Q: What does r²SCAN+rVV10 with HSE06 band edges give for P-3m1 BaMg2P2(0001) on P-3m1 La2O3(0001)?
A: The valence band lineup (BaMg$_{2}$P$_{2}$ measured from La$_{2}$O$_{3}$) is 2.22 eV and the conduction band lineup (BaMg$_{2}$P$_{2}$ measured from La$_{2}$O$_{3}$) is -1.30 eV.

Task: estimate the r²SCAN+rVV10 with HSE06 band edges result for a Ge$_{3}$N$_{4}$(10$\bar{1}$0)/InOF(101) stack.
Answer: valence band lineup (Ge$_{3}$N$_{4}$ measured from InOF) 1.94 eV and conduction band lineup (Ge$_{3}$N$_{4}$ measured from InOF) 2.62 eV

Q: What does r²SCAN+rVV10 with dielectric-dependent hybrid r²SCAN band edges give for an AgGaTe$_{2}$(110)/InAs(110) stack (remark: not checked against measurements)?
A: The valence band lineup (AgGaTe$_{2}$ measured from InAs) is 0.03 eV and the conduction band lineup (AgGaTe$_{2}$ measured from InAs) is 0.90 eV.

Q: What does r²SCAN+rVV10 with HSE06 band edges give for Fm-3m MgO(100) on 6H SiC(10-10) (remark: this method missed its lab check)?
A: The valence band lineup (MgO measured from SiC) is -1.36 eV and the conduction band lineup (MgO measured from SiC) is 2.42 eV.

Task: estimate the r²SCAN+rVV10 with HSE06 band edges result for a ThO$_{2}$(110)/ZrMo$_{2}$O$_{8}$(001) stack.
Answer: valence band lineup (ThO$_{2}$ measured from ZrMo$_{2}$O$_{8}$) 0.73 eV and conduction band lineup (ThO$_{2}$ measured from ZrMo$_{2}$O$_{8}$) 2.44 eV

Q: What does r²SCAN+rVV10 with HSE06 band edges give for a CuAlTe$_{2}$(001)/InP(100) stack, lattice match 2 (remark: not checked against measurements)?
A: The valence band lineup (CuAlTe$_{2}$ measured from InP) is 0.72 eV and the conduction band lineup (CuAlTe$_{2}$ measured from InP) is 1.45 eV.

Task: estimate the r²SCAN+rVV10 with HSE06 band edges result for an Ag$_{2}$ZnSnS$_{4}$(001)/tetragonal BaTiO$_{3}$(100) stack.
Answer: valence band lineup (Ag$_{2}$ZnSnS$_{4}$ measured from BaTiO$_{3}$) 1.56 eV and conduction band lineup (Ag$_{2}$ZnSnS$_{4}$ measured from BaTiO$_{3}$) -0.40 eV

Task: estimate the r²SCAN+rVV10 with HSE06 band edges result for a MgAl$_{2}$C$_{2}$(10$\bar{1}$1)/BaO$_{2}$(110) stack.
Answer: valence band lineup (MgAl$_{2}$C$_{2}$ measured from BaO$_{2}$) 3.16 eV and conduction band lineup (MgAl$_{2}$C$_{2}$ measured from BaO$_{2}$) 1.83 eV

Q: What does r²SCAN+rVV10 with HSE06 band edges give for an AlInAs$_{2}$(100) [zincblende (110)]/Rh$_{2}$S$_{3}$(100) stack?
A: The valence band lineup (AlInAs$_{2}$ measured from Rh$_{2}$S$_{3}$) is -0.06 eV and the conduction band lineup (AlInAs$_{2}$ measured from Rh$_{2}$S$_{3}$) is 0.19 eV.

Task: estimate the r²SCAN+rVV10 with HSE06 band edges result for an ilmenite-type CaSnO$_{3}$(10$\bar{1}$4)/ScF$_{3}$(110) stack.
Answer: valence band lineup (CaSnO$_{3}$ measured from ScF$_{3}$) 2.15 eV and conduction band lineup (CaSnO$_{3}$ measured from ScF$_{3}$) -1.84 eV

Q: What does r²SCAN+rVV10 with dielectric-dependent hybrid r²SCAN band edges give for an AgAlTe$_{2}$(101)/AgGaTe$_{2}$(101) stack, lattice match 2 (remark: not checked against measurements)?
A: The valence band lineup (AgAlTe$_{2}$ measured from AgGaTe$_{2}$) is -0.34 eV and the conduction band lineup (AgAlTe$_{2}$ measured from AgGaTe$_{2}$) is 0.79 eV.

Q: What does r²SCAN+rVV10 with dielectric-dependent hybrid r²SCAN band edges give for a Si(110)/ZnSnP$_{2}$(110) stack (remark: not checked against measurements)?
A: The valence band lineup (Si measured from ZnSnP$_{2}$) is 0.07 eV and the conduction band lineup (Si measured from ZnSnP$_{2}$) is -0.60 eV.

Task: estimate the r²SCAN+rVV10 with HSE06 band edges result for a SrO$_{2}$(001)/zinc-blende BN(110) stack.
Answer: valence band lineup (SrO$_{2}$ measured from BN) 1.88 eV and conduction band lineup (SrO$_{2}$ measured from BN) 0.79 eV

Task: estimate the r²SCAN+rVV10 with HSE06 band edges result for a LaScO$_{3}$(100)/CuInS$_{2}$(110) stack.
Answer: valence band lineup (LaScO$_{3}$ measured from CuInS$_{2}$) -1.89 eV and conduction band lineup (LaScO$_{3}$ measured from CuInS$_{2}$) 2.76 eV

Q: What does r²SCAN+rVV10 with HSE06 band edges give for I-43d Sc4C3(100) on I23 Bi12GeO20(100)?
A: The valence band lineup (Sc$_{4}$C$_{3}$ measured from Bi$_{12}$GeO$_{20}$) is 2.80 eV.

Q: What does r²SCAN+rVV10 with HSE06 band edges give for an InGaAs$_{2}$(001) [zincblende (100)]/CdSnP$_{2}$(100) stack, lattice match 3 (remark: not checked against measurements)?
A: The valence band lineup (InGaAs$_{2}$ measured from CdSnP$_{2}$) is 0.42 eV and the conduction band lineup (InGaAs$_{2}$ measured from CdSnP$_{2}$) is -0.22 eV.

Q: What does r²SCAN+rVV10 with HSE06 band edges give for tetragonal silver pertechnetate (001)/tetragonal copper zinc germanium sulfide (001)?
A: The valence band lineup (AgTcO$_{4}$ measured from Cu$_{2}$ZnGeS$_{4}$) is -1.65 eV and the conduction band lineup (AgTcO$_{4}$ measured from Cu$_{2}$ZnGeS$_{4}$) is -0.79 eV.

Task: estimate the r²SCAN+rVV10 with HSE06 band edges result for a SnNb$_{2}$O$_{6}$(100)/InGaO$_{3}$(0001) stack.
Answer: valence band lineup (SnNb$_{2}$O$_{6}$ measured from InGaO$_{3}$) 2.06 eV and conduction band lineup (SnNb$_{2}$O$_{6}$ measured from InGaO$_{3}$) 1.24 eV

Task: estimate the r²SCAN+rVV10 with dielectric-dependent hybrid r²SCAN band edges result for a ZnSnAs$_{2}$(110)/CdSnP$_{2}$(110) stack (remark: not checked against measurements).
Answer: valence band lineup (ZnSnAs$_{2}$ measured from CdSnP$_{2}$) 0.44 eV and conduction band lineup (ZnSnAs$_{2}$ measured from CdSnP$_{2}$) -0.23 eV

Q: What does r²SCAN+rVV10 with dielectric-dependent hybrid r²SCAN band edges give for F-43m ZnSe(110) on P-4m2 AlInAs2(100) [zincblende (110)] (remark: not checked against measurements)?
A: The valence band lineup (ZnSe measured from AlInAs$_{2}$) is -1.04 eV and the conduction band lineup (ZnSe measured from AlInAs$_{2}$) is 0.12 eV.

Q: What does r²SCAN+rVV10 with HSE06 band edges give for Pnma SnS(100) on R-3m Tl2O(0001)?
A: The valence band lineup (SnS measured from Tl$_{2}$O) is 0.34 eV and the conduction band lineup (SnS measured from Tl$_{2}$O) is 0.61 eV.

Q: What does r²SCAN+rVV10 with HSE06 band edges give for an AlWO$_{4}$(20$\bar{1}$)/BeTe(110) stack?
A: The valence band lineup (AlWO$_{4}$ measured from BeTe) is -1.98 eV and the conduction band lineup (AlWO$_{4}$ measured from BeTe) is -2.04 eV.

Q: What does r²SCAN+rVV10 with HSE06 band edges give for a KI(100)/RbGeI$_{3}$(110) stack?
A: The valence band lineup (KI measured from RbGeI$_{3}$) is -1.47 eV and the conduction band lineup (KI measured from RbGeI$_{3}$) is 2.88 eV.

Task: estimate the r²SCAN+rVV10 with HSE06 band edges result for a Cs$_{2}$S$_{3}$(010)/ScNbO$_{4}$(110) stack.
Answer: valence band lineup (Cs$_{2}$S$_{3}$ measured from ScNbO$_{4}$) 3.22 eV and conduction band lineup (Cs$_{2}$S$_{3}$ measured from ScNbO$_{4}$) 0.50 eV

Q: What does HSE06 give for a GaSb(110)/InAs(110) stack, lattice match 2 (remark: this method missed its lab check)?
A: The valence band lineup (GaSb measured from InAs) is 0.62 eV and the conduction band lineup (GaSb measured from InAs) is 0.98 eV.
When the interface of GaSb with InAs is measured, the valence band offset is 0.51 eV (in size). When the interface of InAs with GaSb is measured, the conduction band offset is 0.88 eV (GaSb's edge is the higher, 300 K).

Q: What does r²SCAN+rVV10 with HSE06 band edges give for a CaTiO$_{3}$(001)/BaSiN$_{2}$(010) stack?
A: The valence band lineup (CaTiO$_{3}$ measured from BaSiN$_{2}$) is -3.31 eV and the conduction band lineup (CaTiO$_{3}$ measured from BaSiN$_{2}$) is -3.52 eV.

Q: What does r²SCAN+rVV10 with HSE06 band edges give for R-3m BaTiF6(11-20) on P-4m2 AlGaAs2(100) [zincblende (110)]?
A: The valence band lineup (BaTiF$_{6}$ measured from AlGaAs$_{2}$) is -5.99 eV and the conduction band lineup (BaTiF$_{6}$ measured from AlGaAs$_{2}$) is -1.10 eV.

Q: What does r²SCAN+rVV10 with HSE06 band edges give for a PtS(101)/CdCN$_{2}$(01$\bar{1}$2) stack?
A: The valence band lineup (PtS measured from CdCN$_{2}$) is 0.88 eV and the conduction band lineup (PtS measured from CdCN$_{2}$) is -1.15 eV.

Task: estimate the r²SCAN+rVV10 with HSE06 band edges result for an InSb(100)/Si$_{2}$CN$_{4}$(100) stack.
Answer: valence band lineup (InSb measured from Si$_{2}$CN$_{4}$) 2.18 eV and conduction band lineup (InSb measured from Si$_{2}$CN$_{4}$) -3.50 eV

Q: What does r²SCAN+rVV10 give for I-42d MgSiAs2(100) on I-42d MgGeAs2(100), fit 3 (remark: not checked against measurements)?
A: The valence band lineup (MgSiAs$_{2}$ measured from MgGeAs$_{2}$) is -0.19 eV and the conduction band lineup (MgSiAs$_{2}$ measured from MgGeAs$_{2}$) is 0.04 eV.

Task: estimate the r²SCAN+rVV10 with HSE06 band edges result for a tetragonal GeO$_{2}$(100)/InTaO$_{4}$(010) stack.
Answer: valence band lineup (GeO$_{2}$ measured from InTaO$_{4}$) -1.90 eV and conduction band lineup (GeO$_{2}$ measured from InTaO$_{4}$) -3.51 eV

Task: estimate the HSE06 result for an InGaAs$_{2}$(112) [zincblende (110)]/AlInP$_{2}$(100) [zincblende (110)] stack, lattice match 3 (remark: not checked against measurements).
Answer: valence band lineup (InGaAs$_{2}$ measured from AlInP$_{2}$) 0.72 eV and conduction band lineup (InGaAs$_{2}$ measured from AlInP$_{2}$) -0.87 eV